PBE0-D3(BJ)//ωB97X-D3(BJ) gives the gas-phase dissociative electron attachment e⁻ + SbH2(OSiMe3) → SbH(OSiMe3) + H⁻ (remark: not checked against measurements) a thermochemical onset at 0 K of 2.03 eV.
B2GP-PLYP-D3(BJ)//ωB97X-D3(BJ) gives the gas-phase ion-pair formation e⁻ + TeMe(OtBu) → TeMe⁻ + OtBu⁺ (rearranged) + e⁻ (remark: not checked against measurements) a thermochemical onset at 0 K of 6.46 eV.
r2SCAN-D4//ωB97X-D3(BJ) predicts that the gas-phase dissociative ionization e⁻ + LaH(OiPr)2 → La(OiPr)2 + H⁺ + 2 e⁻ (remark: not checked against measurements) has a thermochemical onset at 0 K of 16.27 eV.
PBE0-D3(BJ)//ωB97X-D3(BJ) gives the gas-phase dissociative ionization e⁻ + VCl3(NHtBu) → VCl3 + NHtBu⁺ (rearranged) + 2 e⁻ (remark: not checked against measurements) a thermochemical onset at 0 K of 7.81 eV.
B2GP-PLYP-D3(BJ)//ωB97X-D3(BJ) predicts that the gas-phase ion-pair formation e⁻ + CrCp(CO)(NO) → CrCp(NO)⁻ + CO⁺ + e⁻ (remark: not checked against measurements) has a thermochemical onset at 0 K of 13.75 eV.
B2GP-PLYP-D3(BJ)//ωB97X-D3(BJ) predicts that the gas-phase dissociative electron attachment e⁻ + Mo(CO)4(py) → Mo(CO)3(py)⁻ + CO (py: pyridine) (remark: not checked against measurements) has a thermochemical onset at 0 K of 0.27 eV.
PBE0-D3(BJ)//ωB97X-D3(BJ) gives gas-phase DEA of Mg(OH)(acac) releasing the acac⁻ anion and neutral Mg(OH) (acac: acetylacetonato) (remark: not checked against measurements) a thermochemical onset at 0 K of 2.32 eV.
CCSD(T)//ωB97X-D3(BJ) predicts that the gas-phase dissociative ionization e⁻ + CoI(CO)3 → CoI(CO)2 + CO⁺ + 2 e⁻ (remark: not checked against measurements; some of this molecule's thresholds have a large triples correction; a ground state's spin is unsure) has a thermochemical onset at 0 K of 15.10 eV.
CCSD(T)//ωB97X-D3(BJ) gives the gas-phase dissociative electron attachment e⁻ + BMe2(acac) → BMe2 + acac⁻ (acac: acetylacetonato) (remark: not checked against measurements) a thermochemical onset at 0 K of 2.89 eV.
r2SCAN-D4//ωB97X-D3(BJ) gives the gas-phase dissociative ionization e⁻ + Nb(NMe2)4 → Nb(NMe2)3 + NMe2⁺ (rearranged) + 2 e⁻ (remark: not checked against measurements) a thermochemical onset at 0 K of 9.32 eV.
CCSD(T)//ωB97X-D3(BJ) predicts that the gas-phase ion-pair formation e⁻ + Si(NEtMe)(OMe)2 → Si(OMe)2⁺ + NEtMe⁻ + e⁻ (remark: not checked against measurements) has a thermochemical onset at 0 K of 9.91 eV.
B2GP-PLYP-D3(BJ)//ωB97X-D3(BJ) gives the gas-phase ion-pair formation e⁻ + WCl5(NiPr2) → WCl4(NiPr2)⁺ + Cl⁻ + e⁻ (remark: not checked against measurements) a thermochemical onset at 0 K of 5.88 eV.
r2SCAN-D4//ωB97X-D3(BJ) gives the gas-phase electron-impact dissociative ionization Mn(SiH3)(CO)5 + e⁻ → CO⁺ + Mn(SiH3)(CO)4 + 2e⁻ (remark: not checked against measurements) a thermochemical onset at 0 K of 15.93 eV.
ωB97M-V//ωB97X-D3(BJ) predicts that the gas-phase dissociative ionization e⁻ + NiMe2(tmeda) → NiMe2 + tmeda⁺ + 2 e⁻ (tmeda: tetramethylethylenediamine) (remark: not checked against measurements; a ground state's spin is unsure) has a thermochemical onset at 0 K of 8.92 eV.
r2SCAN-D4//ωB97X-D3(BJ) predicts that Cl⁻ production by DEA to gas-phase GaCl2(NiPr2) with GaCl(NiPr2) as the neutral fragment (remark: not checked against measurements) has a thermochemical onset at 0 K of 0.71 eV.
CCSD(T)//ωB97X-D3(BJ) gives the gas-phase dissociative electron attachment e⁻ + TiCp(NMe2) → TiCp⁻ + NMe2 (remark: not checked against measurements; a ground state's spin is unsure) a thermochemical onset at 0 K of 3.25 eV.
ωB97M-V//ωB97X-D3(BJ) gives the gas-phase dissociative ionization e⁻ + SbH2(OtBu) → SbH(OtBu) + H⁺ + 2 e⁻ (remark: not checked against measurements) a thermochemical onset at 0 K of 16.14 eV.
B2GP-PLYP-D3(BJ)//ωB97X-D3(BJ) gives the gas-phase dissociative electron attachment e⁻ + Mn(EtCp)(OH) → Mn(EtCp) + OH⁻ (remark: not checked against measurements) a thermochemical onset at 0 K of 2.43 eV.
CCSD(T)//ωB97X-D3(BJ) predicts that the gas-phase dissociative electron attachment e⁻ + AsMe2(OiPr) → AsMe2⁻ + OiPr (remark: not checked against measurements) has a thermochemical onset at 0 K of 2.54 eV.
CCSD(T)//ωB97X-D3(BJ) gives H⁻ production by DEA to gas-phase BH2(NiPr2) with BH(NiPr2) as the neutral fragment (remark: not checked against measurements) a thermochemical onset at 0 K of 3.78 eV.
CCSD(T)//ωB97X-D3(BJ) gives the gas-phase dissociative ionization e⁻ + SbCl3(SMe2) → SbCl2(SMe2) + Cl⁺ + 2 e⁻ (remark: not checked against measurements) a thermochemical onset at 0 K of 16.32 eV.
ωB97M-V//ωB97X-D3(BJ) gives the gas-phase dissociative electron attachment e⁻ + Zr(tBu)(OMe)3 → Zr(tBu)(OMe)2 + OCH3⁻ (remark: not checked against measurements) a thermochemical onset at 0 K of 3.58 eV.
ωB97M-V//ωB97X-D3(BJ) predicts that the gas-phase dissociative ionization e⁻ + Cu(dmae)2 → Cu(dmae)⁺ + dmae + 2 e⁻ (dmae: 2-dimethylaminoethoxo) (remark: not checked against measurements) has a thermochemical onset at 0 K of 10.75 eV.
CCSD(T)//ωB97X-D3(BJ) predicts that the gas-phase dissociative ionization e⁻ + AsCl2(OiPr) → AsCl(OiPr) + Cl⁺ + 2 e⁻ (remark: not checked against measurements) has a thermochemical onset at 0 K of 16.29 eV.